K6OPo2 in P-3m1, No. 164 was studied in PET-MAD-S 1.6 (machine-learned potential), where its bulk modulus K equals 17 GPa.